Computed values

HfZrTi2Te8 [P2/m] by r2SCAN+D3(BJ) -> density of states within about 0.4 eV of the Fermi energy 0.383 states/eV per atom
Sr4TiRuO8 [Cmmm] by r2SCAN-L -> density of states within about 0.4 eV of the Fermi energy 0.231 states/eV per atom, spin polarisation near the Fermi level -96.58 %, largest local spin magnetic moment μ_spin 1.371 Bohr magnetons
RuPtAgAl [F-43m] by r2SCAN-L -> magnetization M 0.22 μ_B/atom
Au2InSn [R-3m] by OFR2 (remark: doubtful: it relaxed to a cell whose proportions differ from the given one's by over 8%) -> density of states within about 0.2 eV of the Fermi energy 0.426 states/eV per atom, average electron speed at the Fermi level 11.27 10⁵ m/s, E − E(Pmmn) 66.65 meV per atom